Calculated properties

formula & space group & theory & result \\
\hline
CdI2-type HfSe$_2$ & - & LDA & lowest zone-center optical phonon frequency (negative if imaginary) 103.6 1/cm \\
hexagonal Au$_5$Li & P-62m & r²SCAN & volume 17.2 Å³/atom \\